DFT results

amorphous In-Ga-Zn oxide (In:Ga:Zn = 3:1:2), O atom (bonded to 1 In, 1 Ga and 1 Zn; 3.66 Å from the defect) at interstitial H (charge -1; as a hydroxyl; nearest metals Zn at 2.5 Å, Ga at 2.9 Å, In at 2.9 Å, Ga at 2.9 Å and In at 3.0 Å) by r²SCAN (remark: such values missed their lab check; a learned potential made the glass; it may ionize in a larger cell; metals trap two of the electrons, and in HSE06 such forms are almost never as stable as charge +1) => ¹⁷O quadrupole coupling constant (C_Q) 5.58 MHz, electric field gradient asymmetry parameter 0.30
IrF* → Ir* + F* on the Al,Ir-terminated (110) face of IrAl by rev-vdW-DF2 => length of the breaking Ir-F bond in the transition state 2.53 angstrom, ν_imag of the transition state (magnitude, slab frozen) 96 cm-1, net charge on the adsorbate at the saddle point (Bader partitioning) -1.58 e, zero-point energy contribution to the forward activation barrier -0.02 eV
amorphous In-Ga oxide (In:Ga = 1:1), Ga atom (bonded to 5 O at 1.83 to 2.08 Å), defect-free, quenched sample 3 by HSE06 on r2SCAN geometries (remark: such values missed their lab check; a learned potential made the glass) => gallium-71 quadrupolar coupling C_Q -24.4 MHz
clean (0001) surface of ruthenium, HfCl4 adsorbed on a full inhibitor layer of pivalic acid (bound by tBuCOOH → C5H9O2* + ½ H2; 3.8 per nm²), less one molecule per cell,, A = 1.57 nm², P = 10 Pa by transition-state theory on optB88-vdW//r2SCAN+rVV10 (remark: not checked against measurements; it binds more strongly between the inhibitors; with estimated vibrations) => log10 of the equilibrium fractional coverage by the intact molecule at 250 °C, ignoring reactions -6.9
an O vacancy in a stack of monoclinic ZrO2(010) between TiN(001) electrodes with 5.5 more O per nm², 4.6 Å from the electrode's outer plane at interface 1, in the monoclinic ZrO2, at a site bonded to 3 Zr, 9.2×10¹³ per cm² by LAK (remark: one site in one model; includes a wider rearrangement of the stack; not checked against measurements) => formation energy at the metal gate Fermi level, chemical potential from O2 molecules 4.96 eV, scavenging energy of this site's O into the electrode onto an inner N site, the displaced N moving towards or into the interface (negative if favorable) 4.27 eV, scavenging energy for moving this site's O into an existing N vacancy in the electrode (negative = favourable) 0.24 eV, O transfer energy from this site to the nearer interface (negative = favourable) 3.10 eV
amorphous InGaZnO4, O atom (bonded to 1 In and 2 Ga; 3.35 Å from the defect) at an O vacancy holding one H (charge +1; as H on metal; the missing O was bonded to 1 In, 1 Ga and 2 Zn; nearest metals Ga at 1.9 Å, In at 2.3 Å, Zn at 2.6 Å, Zn at 3.1 Å and In at 3.6 Å) by LAK on r2SCAN geometries (remark: such values missed their lab check; a learned potential made the glass; includes a lasting rearrangement of the glass) => ¹⁷O quadrupole coupling constant (C_Q) 3.82 MHz
amorphous In-Ga-Zn oxide (In:Ga:Zn = 1:1:4), O atom (bonded to 1 In, 1 Ga and 2 Zn; 2.93 Å from the defect) at an O vacancy holding one H (charge +1; as H on metal; the missing O was bonded to 1 In and 2 Zn; nearest metals Zn at 1.8 Å, In at 2.0 Å, Zn at 3.0 Å, Zn at 3.1 Å and Ga at 3.1 Å) by r²SCAN (remark: such values missed their lab check; a learned potential made the glass; the sign means little, as η is near 1) => ¹⁷O quadrupole coupling constant (C_Q) -3.33 MHz, electric field gradient asymmetry parameter 0.95
NbCl5 on hydroxylated monoclinic HfO2(-111) with 2.3 terminal and 2.3 bridging OH per nm², associative (non-dissociative) adsorption at 0.76 nm⁻² by RPBE-D3//r2SCAN+rVV10 (remark: not checked against measurements; a bond of the surface opens) => electronic adsorption energy ΔE_ads, exothermic negative -2.42 eV